{"formula": "Co4GeSi3", "sg": "R3", "case": "point defect V_Si[0], 32-atom cell, chemical potentials of the pure elements", "xc": "r²SCAN", "defect formation energy [eV]": 1.88}
{"formula": "Y2PF3", "sg": "Cmmm", "case": "point defect V_F[0] (site 1 of 2), 24-atom cell, chemical potentials of the pure elements", "xc": "r²SCAN", "defect formation energy [eV]": 6.27}
{"formula": "defect chalcopyrite ZnAl2Se4", "case": "point defect V_Zn[0], 35-atom cell, chemical potentials of the pure elements", "xc": "PBEsol", "remark": "doubtful: it includes the strain energy of another functional's geometry", "defect formation energy [eV]": 3.19}
{"formula": "WMoCuAl5", "sg": "P4/mmm", "case": "neutral Cu vacancy, 32-atom cell, from the pure elements", "xc": "SevenNet-l3i5 (machine-learned potential)", "defect formation energy [eV]": 1.12}
{"formula": "CdZnTe2", "sg": "P1", "case": "point defect V_Zn[0] (site 1 of 2), 32-atom cell, chemical potentials of the pure elements", "xc": "PET-MAD-S 1.6+D3(BJ) (machine-learned potential)", "defect formation energy [eV]": 2.35}
{"formula": "HfZrSi2O8", "sg": "I-4m2", "case": "neutral Si vacancy (site 2 of 2), 36-atom cell, from the pure elements", "xc": "PBEsol", "remark": "doubtful: it includes the strain energy of another functional's geometry", "defect formation energy [eV]": 15.12}
{"formula": "cubic Laves phase TiCo2", "case": "point defect Ti_Co[0], 24-atom supercell, Co-rich conditions", "xc": "SevenNet-l3i5 (machine-learned potential)", "defect formation energy [eV]": 1.07}
{"formula": "HfTiO4", "sg": "Pmn2_1", "case": "point defect Hf_Ti[0], 24-atom cell, chemical potentials of the pure elements", "xc": "MACE-MPA-0 (machine-learned potential)", "defect formation energy [eV]": -1.08}
{"formula": "ZrTiN2", "sg": "P4/mmm", "case": "point defect O_i[0], 32-atom cell, chemical potentials of the pure elements", "xc": "r²SCAN", "remark": "doubtful: it includes the strain energy of another functional's geometry", "defect formation energy [eV]": -0.54}
{"formula": "ZnSiN2", "sg": "P3m1", "case": "point defect V_Si[0], 36-atom cell, chemical potentials of the pure elements", "xc": "PBEsol", "defect formation energy [eV]": 4.09}
{"formula": "YSc2N3", "sg": "Pmmm", "case": "point defect Y_Sc[0] (site 2 of 3), 24-atom cell, chemical potentials of the pure elements", "xc": "MACE-MPA-0+D3(BJ) (machine-learned potential)", "defect formation energy [eV]": 0.87}
{"formula": "CdCaO2", "sg": "P-4m2", "case": "point defect Li_i[0], 32-atom cell, chemical potentials of the pure elements", "xc": "PBEsol", "defect formation energy [eV]": -1.32}
{"formula": "Nb2AlC MAX phase", "sg": "P63/mmc", "case": "neutral Nb vacancy, 32-atom cell, from the pure elements", "xc": "vdW-DF-cx", "remark": "doubtful: it includes the strain energy of another functional's geometry", "defect formation energy [eV]": 4.33}
{"formula": "BaAu5", "sg": "P6/mmm", "case": "point defect V_Au[0] (6-fold site), 36-atom supercell, Au-rich conditions", "xc": "PET-OMat-S (machine-learned potential)", "defect formation energy [eV]": 0.64}
{"formula": "In2GaAlN4", "sg": "Pm", "case": "point defect H_i[0], 32-atom cell, chemical potentials of the pure elements", "xc": "r²SCAN+D4", "remark": "doubtful: it includes the strain energy of another functional's geometry", "defect formation energy [eV]": 1.53}
{"formula": "θ-Al2O3", "case": "point defect H_i[0], 60-atom supercell, O-rich conditions", "xc": "PBE", "defect formation energy [eV]": 3.10}